| formula | case | method | remark | energy of the activated complex relative to the reactant in the gas phase [eV] |
|---|---|---|---|---|
| the reaction CH3CH(CH3)OH* → CH3CH(CH2)OH* + H* on Ru(0001) precovered with 1.3 cod per nm² | 1.59 nm² cell, cod: 1,5-cyclooctadiene | rev-vdW-DF2 | this method missed its lab check on clean surfaces' barriers; any barrier to entering the layer is left out | -0.03 |
| the reaction H2O2* → 2 OH* on Mo(110) precovered with 8.9 Cl per nm² | 1.12 nm² cell | rev-vdW-DF2 | this method missed its lab check on clean surfaces' barriers; the barrier may be too high, as the path starts above the reactants' lowest state; the layer rearranges into a higher form than its reference, and a lower one may exist; the saddle is mainly another motion than the bond's breaking | 0.71 |
| dissociation of adsorbed Ir(CH₂CHCH₂)(CO)₃ to adsorbed Ir(CH₂CHCH₂)(CO)₂ and CO on the Ir(111) surface with CH₂CHCH₂ preadsorbed at a coverage of 3.1 nm⁻² | 1.61 nm² of surface per periodic cell | rev-vdW-DF2 | this method missed its lab check on clean surfaces' barriers | -2.93 |
| N₂H₄* → NH₂NH* + H* on Rh(211) already carrying 5.6 × 10¹⁴ Cl adatoms/cm² | 1.07 nm² of surface per periodic cell | optB88-vdW//rev-vdW-DF2 | the same calculation in rev-vdW-DF2 missed its lab check on clean surfaces' barriers; the layer rearranges into a higher form than its reference, and a lower one may exist; any barrier to entering the layer is left out | -0.76 |